Computed values

When e + BCl(PH₃) → Cl + B(PH₃)+ + 2e (dissociative ionization, gas phase) is calculated with r²SCAN-D4//ωB97X-D3(BJ) (remark: not checked against measurements; a ground state's spin is unsure; the neutral has a lower form), the minimum energy thermochemically required for the reaction at 0 K is 11.78 eV.
When tetrakis(dimethylamido)hafnium adsorbed on a full inhibitor layer of methanesulfonic acid (bound by MeSO3H → CH3SO3* + ½ H2; 5.7 per nm²), less one molecule per cell, on clean Ru(0001) (1.57 nm² supercell) is calculated with transition-state theory on r²SCAN+rVV10 (remark: not checked against measurements; the inhibitors move aside, over an unknown barrier; with estimated vibrations), the Arrhenius activation energy of molecular desorption at 250 °C is 1.46 eV, the log10 of the pre-exponential factor for molecular desorption in s⁻¹ at 250 °C is 23.6, the decadic logarithm of the molecular desorption rate constant in s⁻¹ at 150 °C is 6.2, the decadic logarithm of the molecular desorption rate constant in s⁻¹ at 250 °C is 9.5 and the decadic logarithm of the molecular desorption rate constant in s⁻¹ at 350 °C is 11.8.
We ran LAK with a full core hole on r²SCAN geometries on an O atom (neighbours Ga at 1.80 Å (which has 4 O), In at 2.11 Å (5 O), In at 2.17 Å (5 O); 1.6 Å from the defect) at an O vacancy (charge +2; the missing O was bonded to 2 In, 1 Ga and 1 Zn; nearest metals Zn at 2.0 Å, Ga at 2.4 Å, In at 2.4 Å, In at 2.4 Å and Zn at 3.2 Å) in a-InGaZnO (In:Ga:Zn = 2:1:2) (1 eV broadening, energies calibrated against the measured ZnO peak) (remark: such values missed their lab check; a learned potential made the glass; includes a lasting rearrangement of the glass) and found that its oxygen K-edge XAS onset (0.25 Mb cross-section threshold) is 531.88 eV, its normalized first moment of the O K-edge XAS spectrum over 528–548 eV is 538.71 eV, its energy of the 1st of 4 peaks in the oxygen K-edge X-ray absorption spectrum is 533.5 eV, its energy of the 2nd of 4 maxima in the oxygen K-edge X-ray absorption spectrum is 535.7 eV, its energy of the 3rd of 4 absorption maxima at the oxygen K edge is 541.0 eV and its oxygen K-edge absorption peak energy (4th of 4 peaks) is 546.1 eV.
When the reactant complex of the gas-phase reaction MoOCl4 + cyclo[OSiH2OSiH2OSiH2OSiH2] → MoO(OSiH2OSiH2OSiH2OSiH2Cl)Cl3 (singlet; second reactant: a molecular model of a siloxane ring of four Si; surface modeled: silica) is calculated with ωB97X-D3(BJ), the Si–Cl distance (bond formed in the reaction) is 3.28 Å and the Mayer bond order of the new Si–Cl bond made by the reaction is 0.04.
When the formation of InI₃⁻ and neutral InI₃ by DEA to gaseous [InI₃]2 is calculated with ωB97M-V//ωB97X-D3(BJ) (remark: not checked against measurements), the minimum energy thermochemically required for the reaction at 0 K is -1.42 eV.
When Mg incorporated on the Hf sublattice in HfZrO₄ in No. 7 (ordered alloy, ground-state structure in each charge state) is calculated with DFT (r2SCAN) (remark: the supercell may bias an open shell's anisotropy; not checked against measurements), the minimum principal component of the elastic dipole tensor, charge state -1, Fermi level at the valence band maximum (positive for expansion) is -3.0 eV, the elastic dipole P_mid (intermediate eigenvalue, positive for outward expansion of the crystal), charge -1, E_F = VBM is 2.8 eV and the largest eigenvalue of the defect force-dipole tensor at charge -1, with the Fermi level at the valence band edge (positive when the defect expands the lattice) is 5.0 eV.
When H₂O(ad) + O(ad) → 2 OH(ad) on Mo₅Si₃(110) (Si termination) is calculated with harmonic transition-state theory on r²SCAN+rVV10//rev-vdW-DF2 (remark: the same calculation in rev-vdW-DF2 missed its lab check on barriers), the log10(k_f/s⁻¹) at 200 °C, per site at unit coverages is 7.9, the log10(k_f/s⁻¹) at 300 °C, per site at unit coverages is 8.5, the log10(k_f/s⁻¹) at 400 °C, per site at unit coverages is 9.0 and the base-10 logarithm of the per-site reverse rate constant in s⁻¹ at 300 °C and unit coverages is 6.1.
We ran r²SCAN+rVV10 on the reaction O-H* + MoO2Cl2 → O-MoO2Cl* + HCl at a full inhibitor layer of pivalic acid (bound by tBuCOOH + OH* → C5H9O2* + H2O; 2.8 per nm²), less one molecule per cell, on amorphous SiO2 with 4.1 OH per nm² (1.45 nm² cell) (remark: not checked against measurements; one patch of a glass that a learned potential made; the slab has a lower form) and found that its E_TS − E(separated reactants) is 0.02 eV, its barrier height measured from the adsorbed state is 0.68 eV, its ΔE_rxn (separated reactants → adsorbed products) is -0.24 eV and its overall reaction energy, separated reactants to separated products is -0.13 eV.
We ran r²SCAN with HSE06 band edges on H on N's site in Si2CN4 in Aea2 (on the 8b site with 1 C neighbours at a mean 1.21 Å) (remark: the carriers may be the host's own; a charge may not be stable; the host's gap may be too narrow) and found that its (0/2-) defect level above the top of the valence band is 4.67 eV and its (0/2-) defect level below the bottom of the conduction band is 1.11 eV.
When a Ga atom (bonded to 4 O; 2.63 Å from the defect) at an O vacancy holding two H (charge +2; as one H on metal and a hydroxyl; the missing O was bonded to 3 Ga; nearest metals Ga at 2.0 Å, Ga at 2.2 Å, Ga at 2.6 Å, Ga at 3.2 Å and Ga at 3.4 Å) in a-In-Ga-O (cation ratio In:Ga = 1:5) is calculated with DFT (r2SCAN) (remark: such values missed their lab check; a learned potential made the glass), the C_Q(⁷¹Ga) is 14.2 MHz and the electric field gradient asymmetry parameter is 0.79.
When gaseous Si(OH)(OEt)2 (name: diethoxo(hydroxo)silicon) is calculated with binary-encounter-Bethe (BEB) theory on Hartree-Fock orbitals with an ωB97M-V threshold (remark: not checked against measurements), the ionization rate constant K_iz for Maxwellian electrons at T_e = 2 eV is 4.3e-16 m³/s, the ionization rate constant K_iz for Maxwellian electrons at T_e = 3 eV is 2.9e-15 m³/s, the ionization rate constant K_iz for Maxwellian electrons at T_e = 5 eV is 1.9e-14 m³/s and the ionization rate constant K_iz for Maxwellian electrons at T_e = 10 eV is 1.1e-13 m³/s.
We ran PBE0-D3(BJ)//ωB97X-D3(BJ) on the gas-phase dissociative electron attachment e⁻ + SiMe3(SH) → SiMe3⁻ + SH (remark: not checked against measurements) and found that its minimum energy thermochemically required for the reaction at 0 K is 3.23 eV.
When an inhibitor layer of butanethiol (bound by BuSH → C4H9S* + ½ H2) on clean Co(0001) (surface cell area 1.47 nm², 0.7 molecules nm⁻²) is calculated with r²SCAN+rVV10, the mean surface-adsorbate S-Co bond length is 2.20 Å, the mean Q_Bader of a molecule's largest adsorbed fragment is -0.40 e and the shift in the slab cell's dipole moment on inhibitor coverage, relative to the uninhibited surface (positive end towards vacuum counted as positive) is 0.59 e Å.
We ran ωB97M-V//ωB97X-D3(BJ) on gaseous SiMe2(NEt2) (name: (diethylamido)dimethylsilicon) and found that its RMS radius of the orbital vacated by vertical ionization is 1.9 Å.
When the gas-phase reaction SbCl2I → SbCl2 + I is calculated with a collision-limit estimate on CCSD(T)//PBE0-D3(BJ) (remark: not checked against measurements), the upper-bound log10 k(p→∞) at 200 °C, with k in s⁻¹ is -6.4, the upper-bound log10 k(p→∞) at 300 °C, with k in s⁻¹ is -2.5 and the upper-bound log10 k(p→∞) at 400 °C, with k in s⁻¹ is 0.3.
We ran rev-vdW-DF2 with HSE06 band edges on interstitial Ta in α-AlF3 in R-3c (with the pure elements as reservoirs) (remark: a lower state may be missing; an unsure finite-size correction; not checked against measurements) and found that its defect formation energy E^f for a mid-gap Fermi level is 5.73 eV and its stable charge state q at midgap E_F is 2 e.
When the intrinsic stacking fault on (111) in a random fcc Au0.917Pd0.083 alloy (without segregation) is calculated with DFT (r2SCAN) (remark: rough), the dilatation normal to the fault is 0.05 Å.
When an Al_Zr–V_O pair at the 180° domain wall lying in the (010) plane of the polar o-phase (Pca2₁) of ZrO₂ (X_2^- mode changes sign across the DW, polar layers unshifted (locally Pbca), q = +1, pair at (0, 0, 0) and (0.25, -0.25, 0.25) in the nonpolar reference cell, O_3c site, 1 pair/54 Å² of DW, DW motion by O shifts across the cation plane) is calculated with r²SCAN+rVV10 (remark: not checked against measurements), the domain-wall propagation barrier in the absence of the defect, at equal wall area is 0.656 eV.
When CoAl film growth from [Co(acac)2]–Al(CH₃)₂Cl–H₂ thermal ALD cycles on CoAl(110) terminated by both aluminum and cobalt (doses: 10 Pa for 2 s then 100 Pa for 10 s then 100 Pa for 10 s, with 5 s purges, acac: acetylacetonate) is calculated with a mean-field microkinetic model on optB88-vdW//rev-vdW-DF2 (worse than guessing on published processes) (remark: this model missed its lab check; the model has no sink for the precursor's carbon, so any that stays limits growth), the minimum temperature of the ALD window, scanned from 50 to 400 °C is 375 °C.
We ran BEEF-vdW on rescaled rev-vdW-DF2 geometries on one C atom in Mo(110) (substitutional site, top surface layer) (off-site relaxation of C) (remark: the same calculation in rev-vdW-DF2 missed its lab check on pure metals) and found that its ΔE for host + CH₄(g) → host with C in place of one Mo + 2 H₂(g) + Mo(s) is 2.30 eV and its energy of segregation from the corresponding site 4.4 Å deep to this site (negative if favorable) is -1.54 eV.
We ran transition-state theory on r²SCAN+rVV10 on the reaction O-[C6H11]* + MoO2Cl2 → O-MoO2Cl* + [C6H11]Cl at a full inhibitor layer of 3-hexyne (bound by hexyne + H* → C6H11*; 2.7 per nm²), less one molecule per cell, on native oxide of molybdenum, modeled as amorphous MoO₃ with 4.1 OH per nm² (1.46 nm² periodic slab, gas held at 10 Pa) (remark: not checked against measurements; an unconfirmed saddle; one patch of a glass that a learned potential made; with estimated vibrations) and found that its log10 of the prefactor of the reaction from the adsorbed state in s⁻¹ at 400 °C is 13.2 and its log10 of the rate constant from the adsorbed state in s⁻¹ at 400 °C is -2.3.
We ran rev-vdW-DF2 on CCHCHCHCCH₂CH₂CO/Rh(211) and found that its net charge of the adsorbed species by Bader analysis is -0.83 e, its work function change upon adsorption at one adsorbate per 1.07 nm² is -0.76 eV and its highest harmonic wavenumber of the adsorbate is 3003 1/cm.
When an O atom (bonded to 1 In and 3 Zn; 3.56 Å from the defect) at an O vacancy (charge +2; the missing O was bonded to 1 In, 1 Ga and 1 Zn; nearest metals Zn at 2.3 Å, In at 3.3 Å, Ga at 3.3 Å and In at 3.6 Å) in InGaZnO₄ (amorphous, low density, 4.75 g/cm³) is calculated with LAK on r²SCAN geometries (remark: such values missed their lab check; a learned potential made the glass), the ¹⁷O QCC (C_Q) is -3.57 MHz.
We ran PBEsol (partly with r²SCAN force constants) + T-matrix and Boltzmann transport on Al on Si's site in β-Si3N4 in P63/m (charge -1, no free-carrier scattering, 1e20 defects/cm³, averaged over directions) (remark: the same calculation in r2SCAN missed its lab check on dopants that give free carriers; the defect's scattering is probably a little low; this method makes the pure crystal's conductivity far too high) and found that its additional thermal resistivity at 300 K is 1.5 m K/kW.
When migration of the O interstitial in RhSi in No. 62 (at the top of the highest barrier on the 3D diffusion pathway, 2 Si and 2 Rh neighboring O) is calculated with DFT (r2SCAN), the partial charge on oxygen from Bader analysis is -1.47 e and the Bader atomic volume of oxygen is 9.3 Å3.
When interstitial hydrogen in amorphous gallium zinc oxide (Ga:Zn = 1:2) (mean of the values at the individual sites) is calculated with HSE06 + transition-state theory with r²SCAN prefactors (remark: a learned potential made the glass; not checked against measurements; in r2SCAN it would probably ionise first at some sites; a larger cell would probably lower r2SCAN's barrier at some sites), the common logarithm of the jump frequency in s⁻¹, lowest-barrier step from H on a metal to a hydroxyl group, charge -1, 100 °C is -3.4, the common logarithm of the jump frequency in s⁻¹, lowest-barrier step from H on a metal to a hydroxyl group, charge -1, 250 °C is 1.3 and the common logarithm of the jump frequency in s⁻¹, lowest-barrier step from H on a metal to a hydroxyl group, charge -1, 400 °C is 4.0.
When an extra ruthenium atom in CH₂-bridged organosilicate glass (SiCOH) with a CH₂ bridge fraction of 0.25 (average of the lowest-energy sites of the cells) is calculated with HSE06 on r²SCAN geometries (remark: not checked against measurements; the glass is a bond-switching model; charge or spin leaves the guest in some cells; an electronic state is unsure; inside a band), the (3+/2+) defect level above the top of the valence band is -0.91 eV.
When an H atom (of a hydroxyl; nearest O at 0.998 and 1.61 Å; its O has Ga at 1.89 Å (which has 4 O), Ga at 1.94 Å (5 O)) at an O vacancy holding two H (charge +2; as one H on metal and a hydroxyl; the missing O was bonded to 3 Ga; nearest metals Ga at 1.8 Å, Ga at 1.9 Å, Ga at 2.2 Å, Ga at 2.8 Å and Ga at 2.9 Å) in amorphous Ga₂O₃ is calculated with LAK on r²SCAN geometries (remark: such values missed their lab check, which had only other elements; a learned potential made the glass), the nuclear quadrupole coupling constant C_Q of ²H is 0.194 MHz and the electric field gradient asymmetry parameter is 0.05.
When an adatom of Al on free-standing monolayer InSe is calculated with r²SCAN+rVV10 (remark: depends on the cell's size; the same atoms are lower as another defect; such values missed their lab check), the (0/-) defect level above the top of the valence band is 2.07 eV, the (0/-) defect level below the bottom of the conduction band is 0.00 eV and the (0/-1) transition level referenced to vacuum is -4.20 eV.
We ran PBE0-D3(BJ)//ωB97X-D3(BJ) on the gas-phase reaction Si(CH3)3(N(CH3)2) + cyclo[NHSiH2NHSiH2] → Si(CH3)3(cyclo[NSiH2NHSiH2]) + HN(CH3)2 (second reactant: a molecular model of a silazane ring of two Si; surface modeled: silicon nitride) (remark: not checked against measurements; a structure keeps a stray imaginary mode) and found that its enthalpy of activation at 298 K (singlet pathway, from separated reactants) is 98.9 kJ mol⁻¹.
We ran DFT (r2SCAN) on a Ga atom (bonded to 4 O and 1 H; to 4 O without the defect; 1.83 Å from the defect) at an O vacancy holding one H (charge +1; as H on metal; the missing O was bonded to 1 In, 1 Ga and 2 Zn; nearest metals Ga at 1.8 Å, Zn at 1.9 Å, In at 2.4 Å, Zn at 2.6 Å and Ga at 3.6 Å) in amorphous In-Ga-Zn oxide (In:Ga:Zn = 1:3:2) (remark: such values missed their lab check; a learned potential made the glass) and found that its C_Q(⁷¹Ga) is 14.7 MHz and its electric field gradient asymmetry parameter is 0.88.
When an O atom (bonded to 4 In; 3.99 Å from the defect) at interstitial H (charge -1; as H on metal; nearest metals Zn at 1.6 Å, In at 1.9 Å, In at 2.9 Å, Zn at 3.1 Å and In at 3.5 Å) in a-In-Zn-O (cation ratio In:Zn = 5:1) is calculated with HSE06 on r²SCAN geometries (remark: such values missed their lab check; a learned potential made the glass; usually not the lowest form at this charge), the ¹⁷O QCC (C_Q) is -1.59 MHz.